Computed values

Task: estimate the result of a mean-field microkinetic model on rev-vdW-DF2 (worse than guessing on published processes) for thermal atomic layer deposition of ruthenium on Ru(0001) from CpRu(CO)2CH3 followed by O2 and then H2 (doses: 10 Pa for 2 s then 100 Pa for 10 s then 100 Pa for 10 s, with 5 s purges) (remark: this model missed its lab check; the model has no sink for the precursor's carbon, so any that stays limits growth; no growth of Ru, with solid RuO2 favoured; that may be false, as this functional puts deposition too far uphill).
Answer: net Ru growth per cycle (100 °C) 0.00 atoms/nm²